barium metastannate (Imma), strontium substituting for barium, 1 in 6 by PET-OMat-S (machine-learned potential) (remark: doubtful) => substitutional energy -0.03 eV
GaIn2BAs4 (Pm), tellurium substituting for arsenic (site 7 of 8), 1 in 16 by DFT-r2SCAN (remark: doubtful) => substitutional energy 0.59 eV
Ga3In4As3Sb4 (P1), phosphorus substituting for arsenic (next to 4 In), 1 in 6 by r2SCAN+D3(BJ) => substitutional energy 0.06 eV
SnGa2ZnN4 (Pmm2), vanadium substituting for tin, 1 in 4 by MACE-MPA-0 (machine-learned potential) => substitutional energy -1.64 eV
InAuNiRh (F-43m), cadmium substituting for gold, 1 in 8 by DFT-PBEsol => substitutional energy -0.27 eV
Al2C (P63/mmc), zinc substituting for aluminum, 1 in 36 by PET-OMat-S (machine-learned potential) => substitutional energy 1.14 eV
TiSi3O8 (P3), nitrogen substituting for oxygen (site 3 of 4), 1 in 24 by MACE-MPA-0 (machine-learned potential) => substitutional energy 5.05 eV
BeTe (F-43m), Ge substituting for Te, 1 in 27 by MACE-MPA-0 (machine-learned potential) => substitutional energy 2.64 eV
GaIn6 (C2/m), magnesium substituting for indium (next to 2 Ga and 10 In), 1 in 24 by DFT-PBEsol => substitutional energy -0.19 eV
Ni2RuMgC (P4/mmm), iron substituting for ruthenium, 1 in 6 by DFT-r2SCAN => substitutional energy 0.62 eV
scandium monotelluride (P63/mmc), bismuth substituting for scandium, 1 in 16 by r2SCAN+SOC (remark: doubtful: it includes the strain energy of another functional's geometry) => substitutional energy 3.65 eV
AlAu2Zr3 (Fd-3m), molybdenum substituting for zirconium, 1 in 12 by DFT (LDA) (remark: doubtful: it includes the strain energy of another functional's geometry) => substitutional energy 1.33 eV
Mg2NiBr6 (C2/m), Cl substituting for Br (next to 2 Mg and 1 Ni), 1 in 18 by DFT-r2SCAN (remark: doubtful: it includes the strain energy of another functional's geometry) => substitutional energy -0.45 eV
Sr5PtAg2 (P-1), Pd substituting for Pt, 1 in 4 by DFT-PBEsol => substitutional energy 0.62 eV
pyrochlore calcium pyrotantalate, iron substituting for tantalum, 1 in 8 by DFT-PBEsol => substitutional energy 7.04 eV
chalcopyrite copper aluminium disulphide, iron substituting for aluminum, 1 in 8 by DFT-HSE06 (remark: doubtful: it includes the strain energy of another functional's geometry) => substitutional energy 1.80 eV
CrPbCs2Cl6 (I4/m), antimony substituting for lead, 1 in 4 by DFT-r2SCAN (remark: doubtful: it includes the strain energy of another functional's geometry) => substitutional energy 2.01 eV
In7P2As2Sb3 (Cm), Bi substituting for As (site 2 of 2), 1 in 6 by r2SCAN+SOC (remark: doubtful: it includes the strain energy of another functional's geometry) => substitutional energy 0.82 eV
AgNi4Zr (F-43m), copper substituting for silver, 1 in 4 by DFT-PBEsol => substitutional energy 0.00 eV
TiNa2GeO5 (P4/nmm), indium substituting for germanium, 1 in 4 by BEEF-vdW (remark: doubtful: it includes the strain energy of another functional's geometry) => substitutional energy 3.18 eV
Hf2Nb2In (I4/mmm), Sn substituting for In, 1 in 5 by DFT-r2SCAN => substitutional energy -0.24 eV
Mo2NbTaC2 (P3m1), tungsten substituting for tantalum, 1 in 4 by optB88-vdW (remark: doubtful: it includes the strain energy of another functional's geometry) => substitutional energy 0.98 eV
CdZn2S3 (P63mc), Au substituting for Zn (site 2 of 2), 1 in 16 by PET-OMat-S (machine-learned potential) => substitutional energy 2.26 eV
Mn2K2RbF7 (I4/mmm), gallium substituting for manganese, 1 in 4 by DFT-PBEsol (remark: not the ground state) => substitutional energy 0.75 eV
Al5Ta4 (I4/mmm), lead substituting for aluminum (next to 8 Al and 4 Ta), 1 in 15 by mBEEF (remark: doubtful: it includes the strain energy of another functional's geometry) => substitutional energy 2.09 eV
YCuSnS3 (Ama2), Ag substituting for Cu, 1 in 6 by SevenNet-l3i5 (machine-learned potential) => substitutional energy 0.46 eV
In3Te4 (R-3m), aluminum substituting for indium (site 1 of 2), 1 in 12 by PET-OMAD-S (machine-learned potential) (remark: doubtful: it includes the strain energy of another functional's geometry) => substitutional energy -0.05 eV
Zn2RuSc2 (I4/mmm), magnesium substituting for zinc, 1 in 10 by MACE-MPA-0 (machine-learned potential) => substitutional energy 0.34 eV
distrontium stannate (Cmce), tungsten substituting for strontium, 1 in 8 by DFT-PBEsol => substitutional energy 6.00 eV
TeAsCl, O substituting for Cl in a sheet, 1 in 12 by MACE-MPA-0 (machine-learned potential) => substitutional energy -1.22 eV
Na2KCsTe2 (P4mm), arsenic substituting for tellurium (site 2 of 2), 1 in 8 by DFT-HSE06 (remark: doubtful: it includes the strain energy of another functional's geometry) => substitutional energy 2.94 eV
Ga3InP2As2 (Amm2), tin substituting for arsenic, 1 in 8 by DFT-HSE06 (remark: doubtful: it includes the strain energy of another functional's geometry) => substitutional energy 2.16 eV